First-principles data

formula; symmetry; case; theory; minimum P-Al distance [Å]; distance from P to the nearest ideal Pt lattice site (vacant) [Å]
PtAl₂ (platinum dialuminide); Fm-3m, No. 225; bound P–vacancy pair, with the vacancy on the Pt site,, P next to 8 Al; r²SCAN; 2.61; 0.00